Calculated properties

With r²SCAN, we obtain for orthorhombic Co2TiRuSi8 [Pmm2, orthorhombic] a DOS within ~0.4 eV of E_F of 0.259 states/eV per atom.

Calculations on cubic PbSrFeBiO6 [F-43m, cubic] (at the lattice parameters of BaSrFeBiO6) with PBEsol yield a net spin moment of 0.3 μB per atom.

Calculations on orthorhombic Sr4NiMoO8 [Cmmm, orthorhombic] with PBE+U yield a cell length a of 5.568 Å, a b lattice parameter of 12.83 Å and a c of 5.569 Å.

With r²SCAN, we obtain for cubic SrTiO3 [Pm-3m] (+0.8% biaxial strain in the (001) plane) a computed min. direct gap of 2.693 eV. As measured, unstrained SrTiO3 (cubic perovskite, Pm-3m) has a smallest direct gap of 3.75 eV.